{"formula": "InGaAl3N5", "sg": "R3m, No. 160", "case": "ε_biax = +2% in the (0001) plane, all other strains zero", "xc": "MACE-MPA-0 (machine-learned potential)", "strain energy [meV/atom]": 12.40, "average in-plane stress (tensile positive) [GPa]": 8.144}
{"formula": "ordered Cd0.5Zn0.5Cl2", "case": "free-standing 2D crystal, strained +3% along both in-plane axes", "xc": "HSE06@PBE", "EA [eV]": 3.82}
{"formula": "Lu4GdPd2In4", "sg": "Pbam, No. 55", "xc": "PBE+U", "mean atomic volume [A^3/atom]": 23.8}
{"formula": "Ge2Sn3SiN8", "sg": "Pm, No. 6", "case": "-0.75% equibiaxial strain in (100)", "xc": "PBE", "strain energy [meV/atom]": 1.251, "average in-plane stress (tensile positive) [GPa]": -1.715}